## monoclinic FeTaTe3 (P2_1/m)
r²SCAN+rVV10 shifted to the HSE06 gap results
refractive index at 589 nm for light polarized along b: 2.80
589 nm refractive index for polarization 56° off the c-axis: 3.28
refractive index at 589 nm in a direction 32° from the a axis: 4.07

## monoclinic RbGa2P5O16 (Pc)
r²SCAN shifted to the HSE06 gap results
589 nm refractive index for polarization 24° off the c-axis: 1.57
refractive index at 589 nm in a direction 46° from the a axis: 1.58
refractive index at 589 nm for light polarized along b: 1.59

## monoclinic KNpI6 (C2/m)
r²SCAN+rVV10 shifted to the HSE06 gap results
refractive index at 589 nm for light polarized along b: 1.87
index of refraction at 589 nm almost perpendicular to the ab-plane: 2.05
refractive index at 589 nm in a direction 4° from the a axis: 2.22

## orthorhombic Ag3B6O10I (Pnma)
r²SCAN shifted to the HSE06 gap results
refractive index along the a axis at 589 nm: 1.83
refractive index at 589 nm for light polarized along b: 1.79
refractive index for 589 nm light polarised parallel to the c-axis: 1.80

## monoclinic Sr(OH)Br (C2/m)
r²SCAN shifted to the HSE06 gap results
589 nm refractive index for polarization 17° off the c-axis: 1.70
refractive index at 589 nm for light polarized along b: 1.71
refractive index at 589 nm in a direction 34° from the a axis: 1.71

## Cs3PbPu2O9 (Cm)
r²SCAN shifted to the HSE06 gap results
refractive index at 589 nm in a direction 6° from the a axis: 2.33
index of refraction at 589 nm almost perpendicular to the ab-plane: 2.42
refractive index at 589 nm for light polarized along b: 2.45

## monoclinic C2H8Co2O8P2 (P2_1/c)
r²SCAN+rVV10 shifted to the HSE06 gap results
refractive index for 589 nm light polarised parallel to the c-axis: 1.61
n(589 nm) for E ⊥ bc: 1.64
refractive index at 589 nm for light polarized along b: 1.64

## Rb2Ni3F8 (C2/m)
r²SCAN+U shifted to the HSE06 gap results
refractive index at 589 nm nearly normal to the bc plane: 1.46
589 nm refractive index for polarization 3° off the c-axis: 1.47
refractive index at 589 nm for light polarized along b: 1.47

## tetragonal K2OsO2Br4 (I4/mmm)
r²SCAN+rVV10 shifted to the HSE06 gap results
n_o(589 nm): 2.06
refractive index for 589 nm light polarised parallel to the c-axis: 2.19

## tetragonal InGeWO6 (P4_2nm)
r²SCAN+U shifted to the HSE06 gap results
n_o(589 nm): 2.32
refractive index for 589 nm light polarised parallel to the c-axis: 2.44

## orthorhombic BaPdThSe3 (Cmcm)
r²SCAN+rVV10 shifted to the HSE06 gap results
refractive index along the a axis at 589 nm: 3.31
refractive index at 589 nm for light polarized along b: 3.20
refractive index for 589 nm light polarised parallel to the c-axis: 3.34

## rhombohedral CaGa2Sb2O7 (R32)
r²SCAN shifted to the HSE06 gap results
n_o(589 nm): 1.98
refractive index for 589 nm light polarised parallel to the c-axis: 1.86

## orthorhombic Pb(HF2)2 (Fddd)
r²SCAN shifted to the HSE06 gap results
refractive index along the a axis at 589 nm: 1.61
refractive index at 589 nm for light polarized along b: 1.60
refractive index for 589 nm light polarised parallel to the c-axis: 1.57

## UO2(OH)2 (Pbca)
r²SCAN shifted to the HSE06 gap + spin-orbit coupling results
refractive index along the a axis at 589 nm: 1.80
refractive index at 589 nm for light polarized along b: 1.77
refractive index for 589 nm light polarised parallel to the c-axis: 1.94
measured: refractive index = 1.745 (β, at 589 nm, middle principal value), refractive index = 1.78 (β, at 589 nm, greatest principal value)

## orthorhombic Ba4HgI5 (Immm)
r²SCAN+rVV10 shifted to the HSE06 gap results
refractive index along the a axis at 589 nm: 1.66
refractive index at 589 nm for light polarized along b: 2.56
refractive index for 589 nm light polarised parallel to the c-axis: 1.63

## CsCrTe2 (R3m)
r²SCAN+rVV10 shifted to the HSE06 gap results
n_o(589 nm): 3.29
refractive index for 589 nm light polarised parallel to the c-axis: 3.48

## triclinic FeB12H12 (P-1)
r²SCAN+rVV10 shifted to the HSE06 gap results
refractive index at 589 nm nearly normal to the bc plane: 1.76
589 nm refractive index for polarization 10° off the c-axis: 1.76
refractive index at 589 nm for light polarized along b: 1.96

## orthorhombic RbLiHo2O4 (Cmcm)
r²SCAN shifted to the HSE06 gap results
refractive index along the a axis at 589 nm: 1.89
refractive index at 589 nm for light polarized along b: 1.85
refractive index for 589 nm light polarised parallel to the c-axis: 1.87

## rhombohedral Ce2SeCl2F2 (R-3m)
r²SCAN+rVV10 shifted to the HSE06 gap results
n_o(589 nm): 1.94
refractive index for 589 nm light polarised parallel to the c-axis: 1.95

## Cs2Sb3O(PO4)3 (P-1)
r²SCAN shifted to the HSE06 gap results
589 nm refractive index for polarization 37° off the c-axis: 1.76
refractive index at 589 nm in a direction 17° from the a axis: 1.77
refractive index at 589 nm in a direction 38° from the b axis: 1.79

## Sb2Se3 (P21/c)
r²SCAN+rVV10 shifted to the HSE06 gap results
refractive index at 589 nm for light polarized along b: 3.82
refractive index at 589 nm in a direction 32° from the a axis: 4.15
589 nm refractive index for polarization 14° off the c-axis: 4.43
measured: Sb2Se3 (amorphous): refractive index = 4.013 (at 633 nm, ellipsometry)

## triclinic Zn2(SO3)(SO4) (P-1)
r²SCAN shifted to the HSE06 gap results
refractive index at 589 nm in a direction 24° from the a axis: 1.68
589 nm refractive index for polarization 10° off the c-axis: 1.75
refractive index at 589 nm in a direction 19° from the b axis: 1.77

## monoclinic Sc2IBr2 (C2/m)
r²SCAN+rVV10 shifted to the HSE06 gap results
589 nm refractive index for polarization 40° off the c-axis: 1.73
refractive index at 589 nm in a direction 20° from the a axis: 1.87
refractive index at 589 nm for light polarized along b: 2.09

## tetragonal K4RhSbCl12 (P4/mmm)
r²SCAN+rVV10 shifted to the HSE06 gap results
n_o(589 nm): 1.88
refractive index for 589 nm light polarised parallel to the c-axis: 1.59